DFT results

CaIrPtGe2 (P4/nmm); HSE; E_f: -0.8 eV/atom
SnHg2GeP4 (I-4, No. 82); MACE-MPA-0 (machine-learned potential); E_f: 0.0 eV/atom
KO (Cmce); WC; E_f: -1.3 eV/atom; vs lab value: formation enthalpy = -494.1 kJ/mol for K2O2, or -1.28 eV/atom (298.15 K)
ZnHg2TeSe2 (Cmc21); r²SCAN; E_f: -0.4 eV/atom
Ni2Mn2Pt (P4/m, No. 83), 1 + 1 superlattice; LDA (remark: doubtful: it includes the strain energy of another functional's geometry); E_f: 0.1 eV/atom
Sn2Co4CuMn (P4/mmm, No. 123), 1 + 1 superlattice; SevenNet-l3i5 (machine-learned potential); E_f: 0.0 eV/atom
BaMgBiH (P4/nmm); LDA (remark: doubtful: it includes the strain energy of another functional's geometry); E_f: -0.7 eV/atom
PtPdZrGe2 (I-4m2, No. 119); TPSS (remark: doubtful: it includes the strain energy of another functional's geometry); E_f: -0.6 eV/atom
Ni2YSiGe (P4/nmm, No. 129), 1 + 1 superlattice; r2SCAN+rVV10; E_f: -0.8 eV/atom
HgBiAs (R3m); r²SCAN (remark: doubtful: it relaxed to a cell whose proportions differ from the given one's by over 8%); E_f: 0.1 eV/atom
Cu2Pt2IrCo (Cm, No. 8), 2 + 2 superlattice; MACE-MPA-0 (machine-learned potential); E_f: 0.0 eV/atom
ZrTiTe4 (P2/m); HSE06+D3(BJ) (remark: doubtful: it includes the strain energy of another functional's geometry); E_f: -0.9 eV/atom